Formula & Symmetry & Case & Method & Result \\
\hline
Y3ScBiTe3 & #38 & - & DFT-r2SCAN & bulk modulus B_0 63 GPa \\
Ti2W3 (0001) & #166 & 9.1 Å film & DFT-PBEsol & electron work function 3.55 eV \\